DFT results

Cu4Zn2SiGeSe6Te2 in Pm by HSE (remark: doubtful: it includes the strain energy of another functional's geometry) -> mixing enthalpy with respect to Cm Cu<sub>2</sub>ZnSiSe<sub>3</sub>Te and Cm Cu<sub>2</sub>ZnGeSe<sub>3</sub>Te 0.636 meV/atom